Calculated properties

Calculations on B on C's site with added H near the SiO2/4H-SiC(11-20) interface (interface 1, 2.2 Å inside the 4H-SiC) with r²SCAN (remark: one site in one model; not checked against measurements) yield a binding energy (positive if bound) relative to interstitial H 6.8 Å into the 4H-SiC, Fermi level at mid-gap of 4H-SiC of 2.57 eV and a hydrogen binding energy (> 0 if bound) relative to the interstitial 6.8 Å within 4H-SiC, EF at the CBM of 4H-SiC of 0.16 eV.
Calculations on the first intermediate in the aqueous cleavage of the Si-N bond of Si(OH)2-NH in the ring Si(OH)2NH(SiH2NH) (a cluster model of silicon nitride) by water (helped by H3PO4) (3 further explicit waters, etchant at 1 mol/L, associative path; at this point: adduct) with ωB97M-V/SMD//B3LYP-D4 yield a Wiberg bond index of the Si–N bond to the leaving group of 0.33 and a partial charge on the leaving nitrogen from intrinsic atomic orbital analysis of -0.97 e.
With TASK on r2SCAN+rVV10 geometries, we obtain for Cl-doped γ-InSe (space group R3m), 3.12% Cl on the Se sublattice, 5.3×10²⁰ cm⁻³ (bulk layered crystal, neutral dopants (q = 0) in a periodic array, site coordinated by 3 In in the higher-z half of its layer, cell vectors fixed at the undoped r2SCAN+rVV10 lattice, no spin-orbit interaction) (remark: the same calculation in HSE06 missed its lab check) a computed doping-induced band gap change between the host-like band edges of -0.043 eV.
With TASK on r2SCAN geometries, we obtain for MgZnO2 (Pmc21) with 12.5% of the Zn sites occupied by W (2.6×10²¹ cm⁻³) (ordered alloy host, neutral dopants in a periodic supercell, lattice fixed at undoped r2SCAN values, Cs site, without spin-orbit coupling) (remark: not checked against measurements; the host is distorted throughout the cell; another form is close in energy, and other methods may prefer it; the valence band edge is ill-defined) a ΔE on doping, lowest split VBM level (majority spin) of -0.537 eV, a spectral wt. (lowest VB-edge sublevel, maj. spin) of 12 %, a shift of the second-lowest majority-spin VBM-derived level upon doping of -0.075 eV and a 2nd-lowest Ev sublevel spectral weight (majority spin) of 41 %.
Calculations on S at the O position adjacent to Hf at the Si position (SO–HfSi) in alpha-quartz silicon(IV) oxide [#154] (charge -1, spin 1/2, about C1 symmetry, nucleus: O with 2 Si at 1.59 to 1.64 Å, 3.82 Å from the atom with the most spin) with DD-PBE0 on HSE06 geometries (remark: this charge is never the stable one) yield a ¹⁷O isotropic hyperfine coupling constant of -17.6 MHz, an anisotropic ¹⁷O hyperfine coupling constant b (A∥ = a + 2b) of -4.28 MHz, a nuclear quadrupole coupling constant of ¹⁷O of -5.12 MHz and a Voronoi spin population of the atom of 0.036 electrons.
With harmonic transition-state theory on optB88-vdW//rev-vdW-DF2, we obtain for *CH2 → *CH + *H on the Si/Ti-terminated Ti5Si3(0001) facet (remark: the same calculation in rev-vdW-DF2 missed its lab check on barriers; the program warned about an electronic state) a lg(k_fwd/s⁻¹) at 200 °C of 7.8, a lg(k_fwd/s⁻¹) at 300 °C of 8.7, a lg(k_fwd/s⁻¹) at 400 °C of 9.3 and a log₁₀(k_−1/s⁻¹), reverse step, per site with θ = 1 for each reacting adsorbate, T = 300 °C of -0.6.
With LAK on r2SCAN geometries, we obtain for InGaZnO4 in the R3m structure with 11.1% Sc occupancy of the In positions (dopant density 1.4×10²¹ cm⁻³) (ordered uncharged dopants in a crystal with separate gallium and zinc layers, r2SCAN-optimized lattice of the undoped material, spin-orbit effects ignored) (remark: not checked against measurements) a number of free carriers each dopant contributes to the host bands of 0.00.
With r2SCAN + Kubo-Greenwood on PBEsol geometries, we obtain for randomly distributed substitutional Ir on Al sites in scandium trialuminide [#221] (concentration 16% on the aluminum sublattice, 12.0 per 100 sites overall, frozen ions, orientationally averaged) a ρ0 of 131 μΩ cm and a ratio of residual resistivity ρ0 to defect content of 11 μΩ cm per % of sites.